DFT results

Q: What does the study of a defect (r2SCAN, against HSE06's band edges) give for the point defect Ag(Ca) in calcium tantalum oxide CaTa4O11 [P6322]?
A: The defect's formation energy in mid-gap, under the growth that favours it is 0.37 eV.

Task: estimate the r2SCAN result for the calcium copper niobium fluoride Ca7CuNb8F48 [P-1].
Answer: density 2.91 g/cm³, energy above competing phases 57 meV/atom, cohesive energy 5.27 eV/atom and states at Fermi level 0.34 per eV per atom

Task: estimate the PET-MAD result for the (10-1) surface of Zr4Co2In5 [P2/m].
Answer: adsorption energy of whole N2 by a learned potential, which relaxed the structures -0.36 eV

Q: What does r2SCAN give for the (11-2) surface of ordered Cd0.0625Zn0.9375GeAs0.5P1.5 [P1]?
A: The surface energy is 0.87 J/m².